Calculated properties

## Co(PF3)4 + H2 abstraction channel of the gas-phase H + CoH(PF3)4 reaction
transition-state theory with Eckart tunneling on r2SCAN-D4//ωB97X-D3(BJ) results
remark: not checked against measurements; in ωB97M-V at 300 °C it's limited by collisions, so only an upper bound; part of the path wasn't followed, so the barrier may be higher; overstated, as the saddle lies below the reactants
log10 of the high-pressure-limit rate constant (cm³ molecule⁻¹ s⁻¹) at 100 °C: -8.7
log10 of the high-pressure-limit rate constant (cm³ molecule⁻¹ s⁻¹) at 200 °C: -8.6
log10 of the high-pressure-limit rate constant (cm³ molecule⁻¹ s⁻¹) at 300 °C: -8.6
log10 of the high-pressure-limit rate constant (cm³ molecule⁻¹ s⁻¹) at 400 °C: -8.5

## amorphous oxide with a metal composition of In:Ga:Zn = 1:1:4, O atom (neighbours Ga at 1.85 Å (which has 4 O), Zn at 1.91 Å (4 O), In at 2.11 Å (5 O)), defect-free, quenched sample 5, 1 eV broadening, energy scale calibrated to ZnO's measured peak
r2SCAN with half a core hole results
remark: not checked against measurements; a learned potential made the glass
O K-edge σ_abs at peak 1 of 3: 0.95 Mb
O K-edge XAS intensity at the top of peak 2 of 3 (as a cross section): 0.81 Mb
oxygen K-edge X-ray absorption cross section at peak 3 of 3: 0.49 Mb

## thermal ALD of TiSi on Si-terminated TiSi(210) (axes b < c < a) from Ti(CH3)2Cp2, then SiH2Cl2, doses: 10 Pa for 2 s then 100 Pa for 10 s, with 5 s purges
a mean-field microkinetic model on optB88-vdW//rev-vdW-DF2 (worse than guessing on published processes) results
remark: this model missed its lab check; growth from the precursor alone may be false; the model has no sink for the precursor's carbon, so any that stays limits growth; some by-products' volatility is assumed; no growth of TiSi, with solid SiC favoured; that may be false, as this functional puts deposition too far uphill
net growth per cycle (GPC) of Si at 100 °C: 0.00 atoms/nm²
net growth per cycle (GPC) of Ti at 100 °C: 0.00 atoms/nm²
net growth per cycle (GPC) of Si at 200 °C: 0.00 atoms/nm²
net growth per cycle (GPC) of Ti at 200 °C: 0.00 atoms/nm²
net growth per cycle (GPC) of Si at 300 °C: 0.00 atoms/nm²
net growth per cycle (GPC) of Ti at 300 °C: 0.00 atoms/nm²

## bare Ru(0001), band of the bend of NH bonded to three Ru (mixed with the in-plane vibration of H bonded to three Ru; 2 modes per cell) at the reacting site after the step NH2* → NH* + H* (earlier: NH2 is adsorbed alone), 1.0 nm² cell
rev-vdW-DF2 results
remark: not checked against measurements; the product may have lower forms
IR intensity per cell from the dynamic dipole normal to the surface: 0.0 km/mol

## polar orthorhombic Hf0.25Zr0.75O2 (space group 29) with cation-site La at 6.25% and compensating O vacancies on 1.56% of the O sublattice, stress-free, one quasi-random Zr23Hf7La2O63 cell
r²SCAN results
remark: not checked against measurements
average high-frequency dielectric constant ε∞: 4.91

## fluorinated β-Ga2O3(010) with 2.9 terminal and 8.7 bridging F per nm², etch step HCl(g) → Cl (on 1 Ga) + H (on 1 O) (HCl splitting its H-Cl bond, starting over Ga and O), 1.37 nm² cell
r2SCAN+rVV10 results
remark: the surface is metastable, as it has a lower form
ZPE(TS) − ZPE(adsorbed reactant): -0.06 eV
zero-point energy correction to the TS energy with respect to the isolated reactants: 0.00 eV
zero-point energy correction to the adsorption energy prior to reaction: 0.06 eV
vibrational zero-point correction to the product energy with respect to the infinitely separated reactants: 0.15 eV

## aluminium oxide (Al2O3), PKA on the Al sublattice, corundum structure, bonded to 6 O, 190-atom cell at 0 K, kicked about 3° off [000-1], 61° from pointing at a bonded neighbour, on a line that passes 0.2 Å from the Al atom 3.8 Å ahead
r2SCAN molecular dynamics results
maximum excursion d_max of the primary knock-on atom (PKA) following a recoil of 35.7 eV: 2.78 Å
maximum excursion d_max of the primary knock-on atom (PKA) following a recoil of 42.8 eV: 2.89 Å
maximum excursion d_max of the primary knock-on atom (PKA) following a recoil of 51.4 eV: 3.01 Å
maximum excursion d_max of the primary knock-on atom (PKA) following a recoil of 56.3 eV: 3.08 Å
maximum excursion d_max of the primary knock-on atom (PKA) following a recoil of 61.6 eV: 3.14 Å

## otherwise clean GaP(110), reaction C2H5* + H* → C2H6(g) (recombinative desorption) at two bonded surface atoms (Ga-C2H5 and P-H), 1.25 nm² cell
r2SCAN+rVV10 results
saddle-point distance R(C···H) of the bond formed in the reaction: 1.59 Å
TS bond length of the scissile Ga-C bond: 2.14 Å
TS bond length of the scissile P-H bond: 1.72 Å
TS imaginary frequency (lower bound): 1129 1/cm

## added nitrogen atom in amorphous Ru50Ta50, in one cell, at the highest saddle of the easiest endless path, with nearby atoms Ta 2.01, Ru 2.02, Ta 2.03, Ta 2.31 Å away, without zero-point energy
PBEsol on rescaled r2SCAN geometries results
remark: not checked against measurements; a most stable site has a host atom moved to another place, and a lower one may have been missed; for H in metallic glasses such barriers are mostly above the measured ones; a learned potential made the glass
activation barrier for diffusion: 1.88 eV

## monoclinic ZrO2 in P21/c, Al on Zr's site next to Cl on O's site, charge 0, on the O site with 3 Zr at 2.05 to 2.16 Å
r²SCAN results
remark: such values missed their lab check, which had only other elements
Zr 3d initial-state CLS (binding-energy scale, perfect-crystal reference) of one atom at a distance of 3.2 Å from the defect centre: -0.04 eV
Zr 3d initial-state CLS (binding-energy scale, perfect-crystal reference) of one atom at a distance of 3.3 Å from the defect centre: -0.05 eV
Zr 3d initial-state CLS (binding-energy scale, perfect-crystal reference) of one atom at a distance of 3.5 Å from the defect centre: 0.10 eV

## bare (10-10) surface of GaN, ordered monolayer of the thiol C11H22S (R-SH → RS* + H*, R = undec-10-enyl, H* on a surface anion), 2.43 molecules per nm², 2 per cell
rev-vdW-DF2 results
remark: this kind of calculation missed its lab check; such changes were mostly too negative
coating-induced vacuum level shift without band bending: -0.70 eV

## wolfram (W) in Pm-3n, no. 223, Re impurity
RPBE on r2SCAN geometries results
remark: the same calculation in r2SCAN missed its lab check on differences between solutes
equilibrium activation energy for diffusion by the vacancy mechanism, relative to its most stable site: 6.38 eV

## acid dissociation equilibrium [Ru(C2H8N2)2(H2O)2]³⁺ ⇌ [Ru(C2H8N2)2(OH)(H2O)]²⁺ + H⁺ in water, ligand, in any protonation state: ethylenediamine
LC-ωPBE-D3(BJ)/SMD//B3LYP-D4 with no outer waters and a literature proton hydration energy results
remark: the same calculation in ωB97M-V/SMD missed its lab check; the method's mean absolute error on like measurements is 4.1 log units
ionisation constant pKa at 25 °C: 1.0

## cleavage of the Si-N bond of Si(NHSiH3)2(OH)-NHSiH3, a silicon nitride model cluster, by H₂O with acetic acid assistance in water, 3 further explicit waters, etchant at 1 mol/L, associative path
r2SCAN-D4/SMD//B3LYP-D4 results
remark: this method missed its lab check; ωB97M-V's Si-N barriers are far below those from measured etch rates
largest free energy barrier at 25 °C measured from the reactants or any preceding minimum: 56.2 kJ mol⁻¹
decadic logarithm of the Eyring–Polanyi rate per bond in s⁻¹ at 25 °C with etchant at 1 mol dm⁻³: 3.0

## the third transition state in the aqueous cleavage of the Si-Si bond of SiH(SiH3)F-SiH3 (a cluster model of silicon) by water (helped by H3PO4), 3 further explicit waters, etchant at 1 mol/L, associative path; at this point: 3 H transfers
B3LYP-D4/C-PCM results
length of the Si–Si bond to the leaving group: 4.072 Å
imaginary frequency magnitude: 796 1/cm

## interstitial oxygen near the Al2O3/Si(001) heterointerface, 1.9 Å into the Si from interface 2, the lower (001) face of Si against Al2O3, bonded to 2 Si at charge 0, bonded to 2 Si at charge -2
HSE06 results
remark: one site in one model; its rebonding leaves an atom further out short of a bond; its depth differs with its charge; this method missed its lab check
A_iso(29Si) of the atom with the highest spin population, q = -1: -296.8 MHz

## bilayer of a-Al2O3 on top of a-InGaZnO4, Al atom (bonded to 4 O at 1.74 to 2.15 Å and 1 S at 2.35 Å; bonded to the added S; 3.3 Å into the amorphous Al2O3 from the interface) at an O vacancy with added S (charge +2; 5.6 Å into the amorphous Al2O3 from the interface) in a stack
r2SCAN ΔSCF on HSE06 geometries results
remark: atoms' shifts narrowly missed their lab check; one small model of the interface; includes a wider rearrangement of the stack; the frozen core made Al's shifts 12% off in test molecules
Al 2p core-level shift relative to the same atom in the defect-free structure: 0.69 eV

## otherwise bare (001) surface of tetragonal β-Mo2N-type W2N with adsorbed O2, coverage 0.68 per nm², intact
r2SCAN+rVV10 results
remark: this method missed its lab check; the program warned about an electronic state; the surface is metastable, as it has a lower form; at best metastable, as a reacted form is lower in r2SCAN+rVV10
Ead (negative values indicate attraction to the surface): -3.82 eV

## amorphous oxide with a metal composition of In:Ga:Zn = 5:1:3, O atom (bonded to 2 In and 2 Zn; 3.23 Å from the defect) at an O vacancy (charge 0; the missing O was bonded to 1 In, 1 Ga and 1 Zn; nearest metals Ga at 1.4 Å, Zn at 1.6 Å, In at 2.1 Å, Zn at 3.3 Å and Zn at 3.4 Å)
HSE06 on r2SCAN geometries results
remark: such values missed their lab check; a learned potential made the glass
oxygen-17 quadrupolar coupling C_Q: -1.69 MHz

## TiAl in P4/mmm, L10 structure, in compression along [100], other stresses relaxed
r²SCAN results
small-strain Young's modulus: 132 GPa

## reaction MoO2(acac)2* + O* → MoO2(CH3C(O)CC(CH3)O)(acac)* + OH* on Mo(110) precovered with 4.6 O per nm², 1.75 nm² cell, acac: acetylacetonate
RPBE//rev-vdW-DF2 results
remark: the clean surface's cell may differ in width
ΔΔE_TS (covered − clean, each vs. gas phase): 1.05 eV

## magnesia (MgO) in Fm-3m, no. 225, Sn-on-Mg substitution, charge +1, spin 1/2, about Oh symmetry, nucleus: Sn with 6 O at 2.18 Å, part of the defect and with the most spin
HSE06 results
remark: this charge is never the stable one; the isotropic part lacks core polarization
isotropic ¹¹⁹Sn hyperfine coupling constant A_iso: -24734 MHz
¹¹⁹Sn dipolar hyperfine coupling T (A∥ = a_iso + 2T): 0.00 MHz

## (001) slab in vacuum with 6 cation layers cleaved from bulk α-PbO2-type SnO2 (space group Pbcn), indexed on a 4.7 × 5.7 × 5.2 Å cell, 2×1 cell, with 3 HF taken up on each face per 54 Å² cell
LDA on r2SCAN+rVV10 geometries results
remark: not checked against measurements
surface energy σ (mean of both faces, relative to the crystal and free HF at 0 K): -0.25 J/m²
total energy referenced to the bulk P42/mnm rutile phase and isolated HF molecules (T = 0 K): -34.8 meV per cation
bulk energy difference ΔE (parent crystal minus P42/mnm rutile): 36.8 meV per cation
energy of adsorption on the initially bare film, per HF (negative when energetically favoured): -2.278 eV

## cleavage of the Ge-H bond of GeH2(SiH3)-H (a cluster model of SiGe) by HF2⁻ with NH4⁺ in aqueous solution, 3 further explicit waters, etchant at 1 mol/L, its parts already together, direct path with no adduct
ωB97M-V/C-PCM//B3LYP-D4 results
remark: this method missed its lab check
relative Gibbs energy of the pre-reactive complex (25 °C, separated reactants as zero): 38.0 kJ mol⁻¹
transition-state Gibbs energy with respect to the separated reactants at 25 °C (Ge-F bond forming, Ge-H bond breaking, hydrogen transfer): 134.2 kJ mol⁻¹
Gibbs energy ΔG of the post-reactive complex relative to the reactants at infinite separation (25 °C): 21.6 kJ mol⁻¹

## (0001) face of beta-Si3N4 carrying 6.0 NH2 sites and 6.0 NH sites per nm², band of the Hf-N stretch of NH2 bonded to Hf (mixed with the motion of the slab's own bonds; the higher in wavenumber of 2 such; one mode per cell) at the reacting site before the step N-HfCl(NH2)2* + NH3 → N-Hf(NH2)3* + HCl (earlier: HfCl4 binds at N-H and loses Cl as HCl, then NH3 replaces the grafted group's Cl with NH2, releasing HCl (twice)), 1.5 nm² cell
r2SCAN+rVV10 results
average bond length for the stretching mode: 2.080 Å
Cartesian harmonic force constant k coupling the two atoms along their bond: 13.9 eV/Å²

## Bi_Ti substitutional defect in amorphous Ru50Ti50, mean over sites
RPBE on r2SCAN geometries results
remark: the same calculation in r2SCAN missed its lab check; a learned potential made the glass; only 1 site gave a value; sites were chosen for an easy hop of the host's atom
ΔEa vs Ti self-diffusion, vacancy hop (barrier difference − binding): -1.04 eV

## an O vacancy with added OH near the interface of Si4O5N2 on Si(001), 0.3 Å into the amorphous Si4O5N2 from interface 1
HSE06 results
remark: one site in one model; a lower structure may be missing; a nearby site is lower; a lower state of another sort isn't counted; its depth differs with its charge; this method missed its lab check
(+1/0) charge transition level above the Si VBM: 0.20 eV

## reaction SiH4* → SiH3* + H* on Ru/Si-terminated CsCl-type RuSi(110) precovered with 8.2 Cl per nm², 0.97 nm² cell
harmonic transition-state theory on optB88-vdW//rev-vdW-DF2 results
remark: the same calculation in rev-vdW-DF2 missed its lab check on clean surfaces' barriers; the layer has a lower arrangement that the search missed; the surface itself rearranges; the layer rearranges into a higher form than its reference, and a lower one may exist; the search may have missed a lower arrangement of the layer; any barrier to entering the layer is left out
log10 of the reactive sticking probability at 300 °C, assuming no blocking by the layer: -0.4

## interstitial O near the interface of amorphous La2O3 on amorphous SiO2, 4.8 Å into the amorphous SiO2 from interface 2, bonded to 1 O + 1 Si at charge 0, bonded to 2 Si at charge -2
r²SCAN results
remark: one site in one model; one charge is only metastable; includes a wider rearrangement of the stack; the defect moves or rebonds away from this site; not converged with the cell's size; its depth differs with its charge; the same calculation in HSE06 missed its lab check
0/-2 trap level above the valence band edge of amorphous La2O3: -0.11 eV
-1/-2 trap level above the valence band edge of amorphous La2O3: -1.08 eV

## zinc blende gallium(III) arsenide, Si-vacancy pair (Si_Ga–V_Ga), charge -1, spin 1/2, about C1 symmetry, nucleus: Si with 4 As at 2.35 to 2.41 Å, part of the defect, 4.67 Å from the atom with the most spin
HSE06 results
spin density integrated over the atom's Voronoi cell: -0.001 electrons
spin-up minus spin-down p occupation in the atom's PAW sphere: -0.001 electrons

## NbHF4 + SiH4 → NbH2F3 + SiH3F (gas-phase ligand exchange)
transition-state theory with Eckart tunneling on ωB97M-V//ωB97X-D3(BJ) results
remark: not checked against measurements
log10(k∞/k_coll) at 100 °C: -14.6
log10(k∞/k_coll) at 200 °C: -12.4
log10(k∞/k_coll) at 300 °C: -10.9
log10(k∞/k_coll) at 400 °C: -9.9

## h-boron nitride in P63/mmc, no. 194, Mg-H pair (Mg_B–H_i), at the measured lattice, charge -1, spin 1/2, about Cs symmetry, nucleus: N with 3 B at 1.45 to 1.51 Å and 1 Mg at 2.25 Å, 1.51 Å from the atom with the most spin
DD-PBE0 on HSE06 geometries results
remark: this charge is never the stable one
isotropic hyperfine parameter A_iso of ¹⁴N: 19.5 MHz
nitrogen-14 anisotropic hyperfine parameter (A∥ − a)/2: 2.07 MHz
spin density integrated over the atom's Voronoi cell: 0.047 electrons